r2SCAN predicts that In2O3 (C2/m) (at 2 GPa) has an electron band mass of 0.16 mₑ. As measured, In2O3 (Ia-3) at ambient pressure has an electron mass of 0.3 m_e (crystalline).